## Sr3Ag2Zn2P4 (space group P-3m1), neutral P vacancy (4-fold site), 33-atom cell, from the pure elements
PBEsol results
ΔE_f: 2.84 eV

## La2GaAl5 (space group Amm2)
r2SCAN results
ΔH_f: -0.52 eV/atom

## ordered MoS0.5SeTe0.5 (space group Cm), sheet, number of layers: 1
HSE06+D3 results
mean nearest-neighbor separation: 2.478 Å
distance between the outermost atomic planes: 3.495 Å
lattice parameter along the a axis: 3.288 Å
b lattice parameter: 5.681 Å

## USb2 (space group P4/nmm), neutral U interstitial, 24-atom cell
PBEsol results
density of states within about 0.4 eV of the Fermi energy: 2.016 states/eV per atom
spin polarisation of the electronic states near the Fermi level: 39.45 %
total spin magnetic moment of the cell: 6.912 Bohr magnetons
largest single-site spin moment (m_max): 1.802 Bohr magnetons

## NpB2 (space group P6/mmm), neutral H interstitial, 24-atom cell
PBEsol+SOC results
density of states within about 0.4 eV of the Fermi energy: 0.998 states/eV per atom
total spin magnetic moment of the cell: 1.376 Bohr magnetons
largest single-site spin moment (m_max): 1.661 Bohr magnetons
maximum absolute local orbital moment: 0.962 Bohr magnetons

## Cu2CrS4, sheet
HSE06 results
electron affinity (EA): 4.71 eV

## (110)-oriented Ag2HgGeSe2Te2 surface (space group Fmm2), 15.3 Å thick
r2SCAN+rVV10 results
surface energy σ: 0.36 J/m2

## BaAg4Sb2 (space group P42/mnm), (100) surface, 12.7 Å film
r2SCAN+SOC results
density of states within about 0.2 eV of the Fermi energy: 0.269 states/eV per atom